PET-OMat-S (machine-learned potential) predicts that BeHg3S4 [Amm2] has a Debye characteristic temperature from elastic data of 196.9 K.
SevenNet-0 (machine-learned potential) predicts that Fe3Co8Pd2 [C2/m] has a Debye characteristic temperature from elastic data of 359.2 K.
MACE-MPA-0 (machine-learned potential) predicts that Si4CGe3 [Cm] has a Debye characteristic temperature from elastic data of 401.6 K.
DFT (PBEsol) predicts that CoCu2Al4 [Cm] has a Debye characteristic temperature from elastic data of 392.8 K.
SevenNet-0 (machine-learned potential) predicts that Ba3NbSn2O9 [P-3m1] has a Debye characteristic temperature from elastic data of 436.3 K.
Stillinger-Weber (force field) gives Cd5ZnS4Te2 [Pmm2] a Debye characteristic temperature from elastic data of 275.4 K.
DFT (PBEsol) predicts that MgCd3S2Te2 [Cm] has a Debye characteristic temperature from elastic data of 192.2 K.
DFT (PBEsol) gives LaTeO4F [C2/m] a Debye characteristic temperature from elastic data of 210.6 K.
DFT (PBEsol) predicts that NbCrMo4 [P2/m] has a Debye characteristic temperature from elastic data of 460.1 K.
HSE06 hybrid DFT gives LaPtSi2 [Cmcm] a Debye characteristic temperature from elastic data of 355.8 K.
DFT (PBEsol) predicts that Tl2AlGaSe4 [I-42m] has a Debye characteristic temperature from elastic data of 179.2 K.
DFT (PBEsol) predicts that Ti2RuNiGe2 [Pmn2_1] has a Debye characteristic temperature from elastic data of 423.6 K.
PET-MAD-S 1.6+D3(BJ) (machine-learned potential) gives Cs2RbAg3As2 [R-3m] a Debye characteristic temperature from elastic data of 107.5 K.
SevenNet-l3i5 (machine-learned potential) gives Ta2CrFeRu2 [C2/m] a Debye characteristic temperature from elastic data of 276.8 K.
SevenNet-0 (machine-learned potential) predicts that BiAlB2O6 [C2] has a Debye characteristic temperature from elastic data of 265.6 K.
DFT (PBEsol) predicts that SrNiCu2 [R-3m] has a Debye characteristic temperature from elastic data of 285.4 K.